Calculated properties

Crystal  Symmetry  Case  Method  Remark  Result  experiment
(0001)-oriented alpha-zirconium surface  P6_3/mmc, no. 194  film thickness 10.2 Å  PBEsol  -  mean nearest-neighbour (NN) spacing 3.024 Å; film thickness (nucleus to nucleus) 7.462 Å; minimum interatomic distance 3.024 Å  -
Ta2NbP3  P-62m, no. 189  -  PBEsol  -  DOS within ~0.2 eV of EF 0.168 states/eV per atom; G_Hill 130.8 GPa; VRH Young's modulus 325.1 GPa; second-order elastic constant C11 301.9 GPa; second-order elastic constant C12 122.3 GPa; second-order elastic constant C13 164.9 GPa  -
(0 0 1)-oriented calcium carbide surface  I4/mmm, no. 139  film thickness 15.8 Å  SCAN  -  electron affinity (EA) 4.49 eV  -
In3GaSe4  P3m1, no. 156  neutral Ga vacancy defect (Vac(Ga)), 32 atoms per supercell, pure elements as reference  SevenNet-0+D3(BJ) (machine-learned potential)  -  formation energy 1.54 eV  -
zincblende cadmium selenide  -  -  PBE0  -  calculated bandgap energy 1.92 eV  band gap = 1.67 eV (zincblende)
ScGaN2  R-3m, no. 166  S atom occupying a N lattice site (S(N)), 1 out of 14  PBE  -  a-axis lattice constant 3.178 Å; lattice parameter c 15.28 Å; average distance from the dopant site to its 6 nearest neighbors 2.445 Å; volume change per atom 4.568 %  -
B1 scandium nitride  -  -  PBE  -  DOS within ~0.4 eV of EF 0.035 states/eV per atom  -
BaSrHf2O6  Cmmm, no. 65  -  LDA  -  harmonic average of the effective mass of holes over crystal directions 1.229 m0  -
Janus PtSSe  P3m1, no. 156  nanosheet, 1 ML  PBEsol  doubtful: it includes the strain energy of another functional's geometry  E_form -0.36 eV atom⁻¹  -
yttrium scandate  R3c, no. 161  -  PBEsol  -  a-axis lattice constant 5.541 Å; lattice parameter c 14.29 Å  -
(11-20)-oriented InAlS3 surface  R3c, no. 161  film thickness 6.3 Å  PBE  doubtful: it includes the strain energy of another functional's geometry  γ_surf 0.41 J/m^2  -
Hf2ZrTiS8  P2/m  sheet, 1 layer  PBE+D3(BJ)  -  harmonic average of the effective mass of holes over crystal directions 0.225 m0  -